formula  system  theory  remark  mean energy of the majority-spin Mo d level in the conduction band (above the valence band edge) [eV]  bottom of the majority-spin Mo d level in the conduction band (above the valence band edge) [eV]  top of the majority-spin Mo d level in the conduction band (above the valence band edge) [eV]  filling of the majority-spin Mo d level in the conduction band [%]  share on Mo of the majority-spin Mo d level in the conduction band [%]
β-Ga2O3 (C2/m) with Mo on 8.33% of the Ga sites (3.2×10²¹ cm⁻³)  periodic array of neutral dopants, site beside 6 O, at the undoped r2SCAN lattice, no spin-orbit coupling  LAK on r2SCAN geometries  not checked against measurements  6.96  5.99  8.30  0.0  40